Simulation summary

crystal & symmetry & theory & result \\
\hline
RbGa3S5 & P21/c & HSE06 & calculated band gap 3.78 eV \\
Sc5ZnIn4 & P4/mmm & r²SCAN & energy of formation -0.52 eV per atom \\
ScAg2Sn & P4/mmm & r²SCAN & calculated band gap 0.00 eV \\
FrCoO2 & Cmcm & HSE06 & calculated least direct gap 3.82 eV; calculated band gap with spin-orbit coupling 3.75 eV \\